Task: estimate the vdW-DF-cx result for CoNiCuSn [P21/m] (-1.5% uniaxial strain along [001]).
Answer: net magnetic moment 0.3 μB per atom

Q: What does DFT (PBE) give for WReSe4 [P-6m2]?
A: The net magnetic moment is 0.1 μB per atom.

Task: estimate the DFT (PBEsol) result for rhombohedral ordered MnZr0.5Ti0.5O3 [R3, rhombohedral] ((0001)-plane biaxial strain: +2.4%) (remark: not the ground state).
Answer: net magnetic moment 1.0 μB per atom

Q: What does WC give for WCo3PtNi3 [P-4m2]?
A: The net magnetic moment is 0.4 μB per atom.